DFT results

Calculations on a neutral Al vacancy in In4AlSb5 (I-4) (40-atom cell) with r2SCAN yield an average outward movement of the atoms coordinating the defect site of -0.312 Å and a displacement d_max of the most displaced host atom of 0.312 Å.
With r²SCAN+D3(BJ), we obtain for Nb substituting for Ge (6-fold site) in CaGe2O5 (Pbam) (1 in 8) an energy of substitution of -1.94 eV.
With HSE06, we obtain for a (10-11) slab of SrCa8Bi6 (R-3, rhombohedral) (14.8 Å thick layer) a conduction band minimum below the vacuum level of 2.71 eV.
With r2SCAN, we obtain for a (11-20) slab of FrLuS2 (R-3m, rhombohedral) (6.0 Å thick layer) a surface energy σ of 0.62 J m⁻².
Calculations on the Se_S defect (site 4 of 10) in Hf2Zr2NbS10 (P3m1, trigonal) (1/30 substitution) with r²SCAN+D3(BJ) yield an energy of substitution of 0.52 eV.
With r²SCAN+D3(BJ), we obtain for BaB2GeO6 (R-3, rhombohedral) a formation energy from the elements of -2.60 eV atom⁻¹.
With PBEsol, we obtain for RuCo3 (P-6m2) a magnetic moment of 1.00 Bohr magnetons per atom.
Calculations on the (001) surface of CsTlTeSe2 (C2/m) (9.0 Å film) with r2SCAN yield a calculated VBM–CBM gap of 0.00 eV.
Calculations on the Gd_Ru defect in B2 ruthenium monoaluminide (25% Gd substitution) with PBEsol yield a near-Fermi-level density of states (DOS, window half-width ≈ 0.4 eV) of 0.537 states/eV per atom, a spin polarization near the Fermi level of 0.22 %, a total spin magnetic moment of the cell of 7.425 μB and a largest local spin magnetic moment μ_spin of 6.974 μB.
Calculations on a (0001) slab of Pd3Te2 (R32, rhombohedral) (7.9 Å thick layer) with PBEsol yield a calculated VBM–CBM gap of 0.00 eV.
With PBEsol, we obtain for the Pt_Si[0] defect (4-fold site) in Sr2Pt4Si3 (C2, monoclinic) (36-atom simulation cell) a near-Fermi-level density of states (DOS, window half-width ≈ 0.4 eV) of 0.529 states/eV per atom.
Calculations on Mn3Al8CdSi (Cm, monoclinic) (middle dopant–dopant configuration) with HSE06 (remark: doubtful: the moment doesn't fit the electron count, so bands are partly filled on this k-mesh) yield a calculated highest occupied to lowest unoccupied eigenvalue gap of 0.000 eV, a total spin magnetic moment of the cell of 13.12 μB and a largest local spin magnetic moment μ_spin of 3.003 μB.